First-principles data

nickel monoaluminide in Pm-3m, S interstitial (S_{i}), lowest-energy site, S referenced to H2S with H2 as by-product
functional: r2SCAN+rVV10 on rescaled r2SCAN geometries
remark: not checked against measurements
heat of solution without zero-point correction: 4.32 eV
ZPE-corrected solution energy (ZPE from r2SCAN): 4.25 eV

hydrogenated amorphous carbon with 36 atomic percent hydrogen (simulated as C96H54), one NH3 molecule, lowest-energy site in one cell, centered 2.57 Å from the nearest atom of the pristine glass, shortest H–H contact 2.25 Å
functional: r2SCAN on r2SCAN+rVV10 geometries
remark: not checked against measurements; the glass is a bond-switching model; for the intact gas, which may also react with the glass
binding energy of the dissolved species in the host (free gas as zero, negative if bound): -0.25 eV

hydrogenated amorphous SiCN with 21 atomic percent hydrogen (simulated as Si46N32C26H28), one H2O molecule, lowest-energy site in one cell, centered 2.14 Å from the nearest atom of the pristine glass, shortest contact H–N 2.00 Å
functional: PBE0-D3(BJ) on r2SCAN+rVV10 geometries
remark: not checked against measurements; the glass is a bond-switching model; for the intact gas, which may also react with the glass
binding energy of the dissolved species in the host (free gas as zero, negative if bound): -0.70 eV

tungsten in Im-3m, Cl interstitial (Cl_{i}), most favorable site, Cl 4-fold coordinated to W, μ_Cl referenced to HCl consumed and H2 formed
functional: r2SCAN meta-GGA
remark: not checked against measurements
heat of solution without zero-point correction: 9.36 eV
dissolution energy including zero-point vibrational energy: 9.40 eV